{"compound": "Al(Me-amd)I adsorbed on Al-terminated NiAl(100)", "system": "Me-amd: N,N'-dimethylacetamidinate", "method": "rev-vdW-DF2", "remark": "some starts fell apart, so it may be short-lived", "intra-adsorbate C–C bond length [Å]": 1.52, "Al–I bond length in the adsorbate [Å]": 2.54}